According to r²SCAN+rVV10, the (3-2-12) surface of La3NiAu3 (space group R-3) (no spin) has an E_surf of 1.05 J m⁻². According to r²SCAN, the (301) surface of YCu4Zn2 (space group I4/mmm) has an E_surf of 1.50 J m⁻².